Calculations on ZnWO4 (zinc tungstate) [#88] with HSE06 yield a calculated energy band gap of 3.53 eV.